Computed values

the Rb2K2BeAs2(11-20) surface [R-3m] (d_slab = 14.2 Å) was studied in mBEEF, where its calculated E_gap equals 0.6 eV. TaNb4Se4 [I4/m] was studied in DFT-PBEsol, where its calculated E_gap equals 0.0 eV. Within hybrid DFT (HSE06), LaY3In2 [Pmc21] is found to have a calculated E_gap of 0.0 eV. the YMnNiGe2(100) surface [I-4m2] (d_slab = 6.0 Å) was studied in DFT (r2SCAN), where its calculated E_gap equals 0.0 eV. The (100) surface of Pd3Au8 [C2/m] (8.6 Å film) was studied in HISS, where its calculated E_gap equals 0.0 eV. Within DFT (r2SCAN), Cu3AgZn2Ge2Se8 [C2] (remark: doubtful: the gap is so narrow that the bands may be crossed or inverted) is found to have a calculated E_gap of 0.0 eV. the Nb2Ru(11-20) surface [P-3m1] (d_slab = 4.5 Å) was studied in hybrid DFT (HSE06), where its calculated E_gap equals 0.0 eV. Within TASK, the (110) surface of Ag2ClBr [I-42d] (4.2 Å film) is found to have a calculated E_gap of 3.5 eV. A (100) film of Mo2RuNi (about 8 Å thick ({110} on the underlying tetragonal axes), with Pt for the outermost Ni) was studied in hybrid DFT (HSE06), where its calculated E_gap equals 0.0 eV. Within hybrid DFT (HSE06), the SrNiH6(11-20) surface [R-3m] (d_slab = 7.0 Å) is found to have a calculated E_gap of 2.9 eV. Pt3TeSe5 [R3] was studied in mBEEF, where its calculated E_gap equals 0.0 eV. Within DFT-PBEsol, the (100) surface of YAgS2 [P2/m] (13.0 Å film) is found to have a calculated E_gap of 1.8 eV.